First-principles data

hydroxylated α-cristobalite SiO2(101) (single silanols, 4.9 OH/nm²), loss peak (mostly the umbrella of CH3 bonded to Si) in the infrared difference spectrum (after less before, reacting groups only, field normal to the surface, 20 cm-1 line width) of the step O-SiMe3* + MgCp2 → O-Mg(C5H5)* + Si(C5H5)Me3 (earlier: SiMe3(NMe2) binds at O-H and loses NMe2 as HNMe2), 1.6 nm² cell / r²SCAN+rVV10 (remark: such values missed their lab check in r2SCAN+rVV10; the product may have lower forms) / harmonic vibrational wavenumber ν̃: 1274 cm^-1
Si(100)-(2×1), with one H on each dimer atom, band of the bend of SiH bonded to three Si (2 modes per cell) at the reacting site before the step Si-H* + SiPh(OMe)3 → Si-SiPh(OMe)2* + MeOH, 1.2 nm² cell / rev-vdW-DF2 / harmonic band position averaged over modes with intensities as weights: 592 cm^-1
amorphous InGaZnO4 surface model (OH coverage = 6.9 nm⁻²), band of the W-F stretch of F bonded to W (the higher in wavenumber of 2 such; one mode per cell) at the reacting site before the step O-H* + O-WF5* → (O)2WF4* + HF (earlier: WF6 binds at O-H and loses F as HF), 1.2 nm² cell / r²SCAN+rVV10 (remark: such values missed their lab check in r2SCAN+rVV10; one small patch, and a learned potential made the glass) / harmonic vibrational wavenumber ν̃: 685 cm^-1 / harmonic frequency ω of the deuterated analog (D for H): 686 cm^-1
hydroxyl-terminated α-Al2O3(0001) (15.3 μ-OH/nm²), band of the symmetric Si-C stretch of CH3 bonded to Si (one mode per cell) at the reacting site after the step O-H* + O-SiMe2(NMe2)* → (O)2SiMe2* + HNMe2 (earlier: SiMe2(NMe2)2 binds at O-H and loses NMe2 as HNMe2), 1.4 nm² cell / GGA-PBEsol (remark: such values missed their lab check in r2SCAN+rVV10; the product may have lower forms) / harmonic vibrational wavenumber ν̃: 691 cm^-1
polar orthorhombic hafnia [Pca21, #29], H–H defect pair (H_{i}–H_{i}), charge -2, C1 symmetry, local vibrational mode: the 5th highest of 6, shared by the defect's H and H / r²SCAN / ω_harm: 1074 cm^-1
(0001) surface of β-Si3N4 bearing 6.0 NH2 and 6.0 NH per square nanometer, band of the rock of CH3 bonded to C (mixed with the rock of CH2 bonded to C and N; the lower in wavenumber of 2 such; one mode per cell) at the reacting site before the step N-Hf(NH2)(NEtMe)2* + NH3 → N-Hf(NH2)2(NEtMe)* + HNEtMe (earlier: Hf(NEtMe)4 binds at N-H and loses NEtMe as HNEtMe, then NH3 replaces the grafted group's NEtMe with NH2, releasing HNEtMe), 1.5 nm² cell / r²SCAN+rVV10 (remark: such values missed their lab check in r2SCAN+rVV10) / harmonic vibrational wavenumber ν̃: 792 cm^-1 / harmonic frequency ω of the deuterated analog (D for H): 586 cm^-1
bare Ru(0001), band of the skeletal bend at C bonded to O and W (mixed with the skeletal bend at C bonded to O, two Ru and W; skeletal bend at W bonded to five C and four Ru; the lower in wavenumber of 2 such; 2 modes per cell) at the reacting site after the step W(CO)6 → W(CO)5* + CO*, 1.0 nm² cell / r²SCAN+rVV10 (remark: such values missed their lab check in r2SCAN+rVV10; the product may have lower forms) / harmonic band position averaged over modes with intensities as weights: 369 cm^-1
hydroxylated (-111) surface of monoclinic ZrO2 with 4.5 bridging OH groups per nm², band of the Hf-Cl stretch of Cl bonded to Hf (mixed with the Hf-O stretch of O bonded to Hf and three Zr; one mode per cell) at the reacting site after the step O-H* + O-HfCl3* → (O)2HfCl2* + HCl (earlier: HfCl4 binds at O-H and loses Cl as HCl), 1.3 nm² cell / GGA-PBEsol (remark: such values missed their lab check in r2SCAN+rVV10; the product may have lower forms; less sure, as it couples to atoms that were held) / harmonic vibrational wavenumber ν̃: 346 cm^-1
clean (110) surface of molybdenum, band of the Mo-C stretch of CH3 bonded to In and Mo (one mode per cell) at the reacting site after the step InMe3 → InMe2* + Me*, 1.1 nm² cell / r²SCAN+rVV10 (remark: such values missed their lab check in r2SCAN+rVV10; the product may have lower forms) / harmonic vibrational wavenumber ν̃: 369 cm^-1 / harmonic frequency ω of the deuterated analog (D for H): 313 cm^-1
alpha-germanium, Al–Sb defect pair (Al_{Ge}–Sb_{Ge}), at the measured lattice, charge 0, C3v symmetry, local vibrational mode: the 2nd highest of 2, mainly a stretch of Sb-Al / HSE / harmonic vibrational frequency (64-site supercell, single k-point): 332 cm^-1
hydroxylated (0001) surface of hexagonal La2O3 with 10.0 OH groups per square nanometer, band of the O-H stretch of OH bonded to Hf and La (one mode per cell) at the reacting site after the step O-H* + O-HfCl3* → (O)2HfCl2* + HCl (earlier: HfCl4 binds at O-H and loses Cl as HCl), 1.2 nm² cell / GGA-PBEsol (remark: such values missed their lab check in r2SCAN+rVV10; one of several forms of this termination; the product may have lower forms) / harmonic vibrational wavenumber ν̃: 3675 cm^-1